According to DFT (PBEsol), Na2BaSiO4 [I-42m] has a D_calc of 4.10 g/cm3.
At the r2SCAN meta-GGA level, intermetallic RuCuBe2 [P4/mmm] shows a V/N of 10.3 Å^3/atom.